Computed values

the zirconium platinum antimonide Zr₆PtSb₂ (space group P6̄2m, #189) was studied in r2SCAN, from the optical spectrum, where its intraband plasma frequency equals 3.22 eV.